{"formula": "Zr2SnO3", "sg": "#187", "xc": "MACE-MPA-0 (machine-learned potential)", "remark": "doubtful: it relaxed to a cell whose proportions differ from the given one's by over 8%; without LO-TO splitting", "top zone-centre optical mode [1/cm]": 446}
{"formula": "RhCo", "sg": "#187", "xc": "MACE-MPA-0 (machine-learned potential)", "remark": "without LO-TO splitting", "top zone-centre optical mode [1/cm]": 259}